First-principles data

Crystal	Method	one-dimensional rms displacement of Ca atoms at 298 K [Å]	one-dimensional rms displacement of Nb atoms at 298 K [Å]	one-dimensional rms displacement of O atoms at 298 K [Å]
columbite Nb2CaO6	r²SCAN	0.084	0.065	0.087